crystal	symmetry	case	method	remark	energy of formation [eV]
MgHfRhGa	F-43m	neutral Hf vacancy, 32-atom cell, from the pure elements	DFT-r2SCAN	-	1.42
Ti2SiAsTe2	-	neutral Si vacancy in a sheet, 24-atom supercell, elemental reference states	BEEF-vdW	doubtful: it includes the strain energy of another functional's geometry	0.48
Pd8Si2S	P-1	neutral Si vacancy, 33-atom supercell, elemental reference states	BLYP	doubtful: it includes the strain energy of another functional's geometry	1.31
In7Ir3	Im-3m	neutral native In interstitial, 40-atom simulation cell, Ir-rich chemical potentials	DFT-PBEsol	doubtful	1.61